Simulation summary

- ordered LiBr₀.₅I₀.₅ [Cm], (010) facet, slab thickness = 4.3 Å: HSE06 hybrid DFT calculated bandgap energy 5.84 eV
- GaIrZn [P6̄2m], (101̄0) facet, slab thickness = 8.2 Å: GGA-PBEsol calculated bandgap energy 0.00 eV
- CdCuGaS₃ [Cm]: HSE06 hybrid DFT calculated bandgap energy 1.52 eV
- YZr4N4 [I4/m], (001) surface, 9.1 Å film: GGA-PBEsol calculated bandgap energy 0.00 eV